Calculated properties

CsVO3 in Pbcm, neutral V vacancy, V-rich / r2SCAN meta-GGA / defect formation energy 11.21 eV
Ba7Zr8O24 in Pm-3m, cubic, neutral O vacancy defect (Vac_O), μ_O at the O-rich limit / r2SCAN meta-GGA / defect formation energy 0.05 eV
Gd6WO12 in R-3, rhombohedral, neutral O vacancy defect (Vac_O), μ_O at the O-rich limit / r2SCAN meta-GGA / defect formation energy 6.03 eV
Sc4SiS2 in Cmcm, orthorhombic, neutral S vacancy defect (Vac_S), μ_S at the S-rich limit / r2SCAN meta-GGA / defect formation energy 4.70 eV
CsCu2VTe4 in Pma2, orthorhombic, neutral Cu vacancy defect (Va_Cu), μ_Cu at the Cu-rich limit / r2SCAN meta-GGA / defect formation energy 0.98 eV
NaBiS2 (sodium bismuth disulfide) in Fdd2, orthorhombic, neutral Bi vacancy defect (Vac_Bi), μ_Bi at the Bi-rich limit / r2SCAN meta-GGA / defect formation energy 3.28 eV
Zr5AgHg2 in I4/mmm, tetragonal, neutral Ag vacancy defect (Vac_Ag), μ_Ag at the Ag-rich limit / r2SCAN meta-GGA / defect formation energy 1.45 eV
In2TeS4 in I4/m, tetragonal, neutral Te vacancy defect (Vac_Te), μ_Te at the Te-rich limit / r2SCAN+rVV10 / defect formation energy 1.93 eV
Li16Zn8Al16Se39 in P1, triclinic, neutral Zn vacancy defect (Vac_Zn), μ_Zn at the Zn-rich limit / r2SCAN+rVV10 / defect formation energy 0.09 eV
ScInO in R-3m, rhombohedral, neutral O vacancy defect (Vac_O), μ_O at the O-rich limit / r2SCAN meta-GGA / defect formation energy 6.32 eV
CoNbO4 in C2/m, monoclinic, neutral O vacancy defect (Vac_O), μ_O at the O-rich limit / r2SCAN meta-GGA / defect formation energy 3.92 eV
LiMg4AlV4O10 in C2/m, monoclinic, neutral vanadium vacancy defect (Va_V), μ_V at the V-rich limit / r2SCAN+U / defect formation energy 0.65 eV
SnTa3O6 in P63, hexagonal, neutral O vacancy defect (Vac_O), μ_O at the O-rich limit / r2SCAN meta-GGA / defect formation energy 5.38 eV
CsIr2O6 in Fd-3m, cubic, neutral O vacancy defect (Vac_O), μ_O at the O-rich limit / r2SCAN meta-GGA / defect formation energy 2.02 eV
Ba4CuAsS3 in P63/mmc, hexagonal, neutral S vacancy defect (Vac_S), μ_S at the S-rich limit / r2SCAN meta-GGA / defect formation energy 4.95 eV
K3BaSc4AsSe7 in Cm, neutral Se vacancy, Se-rich / r2SCAN meta-GGA / defect formation energy 3.87 eV
LaMnTi2O6 in P42/nmc, neutral O vacancy, O-rich / r2SCAN meta-GGA / defect formation energy 6.13 eV
RbB4CN3 in P-62m, neutral N vacancy, N-rich / r2SCAN meta-GGA / defect formation energy 6.82 eV
Hf5CuAu3 in I4mm, neutral Cu vacancy, Cu-rich / r2SCAN meta-GGA / defect formation energy 1.41 eV
Ga4As3N in P-43m, cubic, neutral N vacancy defect (Vac_N), μ_N at the N-rich limit / r2SCAN meta-GGA / defect formation energy 1.85 eV
ordered Na0.75Li0.25CdAlP2 in P1, triclinic, neutral Cd vacancy defect (Vac_Cd), μ_Cd at the Cd-rich limit / r2SCAN meta-GGA / defect formation energy 2.05 eV
Ni3Cu in I4/mmm, tetragonal, neutral Ni vacancy defect (Vac_Ni), μ_Ni at the Ni-rich limit / r2SCAN meta-GGA / defect formation energy 1.48 eV
LuGeSe3 in P21/c, monoclinic, neutral Se vacancy defect (Vac_Se), μ_Se at the Se-rich limit / HSE06+D3 / defect formation energy 1.55 eV
K3NaSn2Se in Fd-3m, cubic, neutral Se vacancy defect (Vac_Se), μ_Se at the Se-rich limit / r2SCAN+rVV10 / defect formation energy 3.80 eV